{"formula": "NbZn2Ga", "sg": "P4/mmm, #123", "xc": "r2SCAN", "density [g/cm³]": 8.14, "energy above competing phases [meV/atom]": -24, "cohesive energy [eV/atom]": 3.37, "states at Fermi level [per eV per atom]": 0.20}
{"formula": "Ca4Al2Si2O11", "sg": "C2, #5", "xc": "r2SCAN+rVV10", "density [g/cm³]": 3.65, "energy above competing phases [meV/atom]": 22, "cohesive energy [eV/atom]": 6.37}